* normal spinel magnesium aluminate, rhodium-for-aluminum substitution: DFT-r2SCAN (remark: this charge state isn't settled) distance between Rh and its nearest neighbor O in the +2 charge state 1.95 angstrom, Rh displacement from the ideal lattice site, charge state +2 0.00 angstrom, distance between Rh and its nearest neighbor O in the +1 charge state 2.00 angstrom, Rh displacement from the ideal lattice site, charge state +1 0.01 angstrom, distance between Rh and its nearest neighbor O in the 0 charge state 2.05 angstrom, Rh displacement from the ideal lattice site, charge state 0 0.00 angstrom